DFT results

## (100)-oriented Zr2Zn3 surface in Fdd2, thickness t = 9.3 Å
r²SCAN+SOC results
density of states within about 0.2 eV of the Fermi energy: 1.155 states/eV per atom

## GdVO4 in I41/a
PBEsol+SOC results
magnetic moment per atom: 1.2 μB per atom

## ordered In0.5Ga0.5Sb in P4/mmm
LAK results
computed band gap Eg: 0.0 eV
measured: In0.5Ga0.5Sb (alloy, F-43m): band gap 0.43 eV

## Zn3Sb2O6 in P21/c
DFT-PBEsol results
GH: 17.73 GPa
Hill-averaged Young's modulus: 41.96 GPa
maximum zone-centre vibrational frequency of the computational cell: 697.5 1/cm
VRH Poisson's ratio: 0.184
polycrystalline longitudinal sound velocity: 2.980 km/s
speed of sound (shear waves, polycrystal): 1.855 km/s

## AgBiW2O8 in I-4
DFT-r2SCAN results
unit-cell parameter a: 5.311 Å
c-axis length: 11.47 Å

## Ag2ZnCl4 in I-4, Se_Cl, 12.5% Se-doped
PBEsol+D3 results
remark: doubtful: the cells may differ in a second way, such as a distortion that only some of them made, so their differences needn't come from the stated change
computed max. energy gap near EF: 1.341 eV
computed HOMO-LUMO gap: 0.191 eV

## NbWIr3Co3 in Amm2, Mn_Co (site 2 of 2), sublattice concentration 1/12
r²SCAN+rVV10 results
density of states within about 0.4 eV of the Fermi energy: 0.535 states/eV per atom
spin polarization around the Fermi energy: -19.59 %
net μ_spin per cell: 13.5 μ_B
maximum local spin moment: 3.296 μ_B

## CuAlCl4 in I-4, Zn substituting for Cu, 12.5% Zn
DD-r²SCANH results
computed HOMO-LUMO gap: 3.430 eV
net μ_spin per cell: 1 μ_B
maximum local spin moment: 0.487 μ_B

## NiIn2GeO6 in R3
EV93 results
maximum local spin moment: 1.610 μ_B

## Pt5S5Se4Te in P3m1
HISS results
density of states within about 0.4 eV of the Fermi energy: 0.147 states/eV per atom

## HfAuAl in P63/mmc
DFT-PBEsol results
formation energy: -0.6 eV atom⁻¹

## D022 TiAl3, Sc_Al (site 1 of 2), sublattice concentration 1/27
DFT-HSE06 results
remark: doubtful: it includes the strain energy of another functional's geometry
ΔE_sub: 0.6 eV

## VSn2 in P6422
DFT (LDA) results
computed band gap Eg: 0.0 eV

## Ti5In4, (110)-cut slab, t ≈ 7 Å, outermost In atoms replaced with Pb
DFT-HSE06 results
density of states within about 0.2 eV of the Fermi energy: 0.455 states/eV per atom

## CrTa2NbC4 in R3m, Mn_Nb, sublattice concentration 1/4
HSE12 results
density of states within about 0.4 eV of the Fermi energy: 0.208 states/eV per atom
spin polarization around the Fermi energy: 12.46 %
net μ_spin per cell: 14.34 μ_B
maximum local spin moment: 3.880 μ_B

## (010)-oriented Sc2CuGe2 surface in C2/m, thickness t = 8.1 Å
DFT-PBEsol results
WF: 4.0 eV

## (100)-oriented Cu3Ge surface in I4/mmm, thickness t = 7.3 Å
r²SCAN+SOC results
density of states within about 0.2 eV of the Fermi energy: 0.328 states/eV per atom

## A15 Nb3Sn in Pm-3n, V substituting for Sn, 1 in 8
PET-OMat-S (machine-learned potential) results
ΔE_sub: 0.6 eV

## (100)-oriented RbAg2Cl3 surface in Immm, thickness t = 8.5 Å
HSEsol results
computed lowest direct bandgap: 3.796 eV

## HgZn2S3 in Cm, As_S (next to 2 Hg and 2 Zn), sublattice concentration 1/15
DFT (LDA) results
remark: doubtful: the moment doesn't fit the electron count, so bands are partly filled on this k-mesh
net μ_spin per cell: 0.763 μ_B
maximum local spin moment: 0.265 μ_B

## Ag7Cu2 in C2/m, Va_Ag^{0} (site 3 of 4), supercell size: 36 atoms, chemical potential limit: Cu-rich
DFT-PBEsol results
formation enthalpy: 1.2 eV

## HfZrTaNbSn2 in C2
DFT-r2SCAN results
computed band gap Eg: 0.0 eV

## CaLaPt2Ni6B2 in P6/mmm
AM05 results
remark: doubtful: the average over energy may be far from the value at the Fermi level itself, and can even change the other way
density of states within about 0.4 eV of the Fermi energy: 0.442 states/eV per atom

## (001)-oriented MgV2O6 surface in C2/c, thickness t = 5.4 Å
DFT-PBEsol results
computed lowest direct bandgap: 2.766 eV

## BaCaRu3O10 in Cm
DFT-PBEsol results
remark: doubtful: the cell and its end members may not have kept one structure
excess enthalpy over a mechanical mixture of C2/m Ba2Ru3O10 and C2/m Ca2Ru3O10: 8.365 meV per atom

## ordered GeS1.5Se0.25Te0.25 in R3m
PET-OMat-S (machine-learned potential) results
GH: 23.44 GPa
Hill-averaged Young's modulus: 60.30 GPa
elastic constant C11: 77.71 GPa
elastic constant C12: 28.59 GPa
elastic constant C13: 28.34 GPa
elastic constant C33: 99.42 GPa

## PdAu3Cu4Sn4 in I4mm
DFT-PBEsol results
formation energy: -0.2 eV atom⁻¹

## (111)-oriented L12 Fe3Ni surface, thickness t = 6.0 Å
DFT-PBEsol results
WF: 5.1 eV

## TiBr2I in Cmcm, Ni_Ti, sublattice concentration 1/8
r²SCAN+rVV10 results
remark: doubtful: it includes the strain energy of another functional's geometry
ΔE_sub: 2.1 eV

## Fe4Ge in I4/m
DFT-r2SCAN results
remark: doubtful: it includes the strain energy of another functional's geometry
formation energy: 0.0 eV atom⁻¹

## Sr2SbNO3 in Cmcm
MACE-MPA-0 (machine-learned potential) results
Debye temperature from elastic wave velocities: 439.7 K

## SrCaRu2Ge2 in P4mm, neutral Ca vacancy, 24-atom cell
optB88-vdW results
density of states within about 0.4 eV of the Fermi energy: 0.537 states/eV per atom